Calculated properties

crystal, symmetry, system, theory, total magnetic moment per atom [Bohr magnetons per atom]
Th2FeS5, "C2/c, No. 15", FM, hybrid DFT (HSE06), 0.50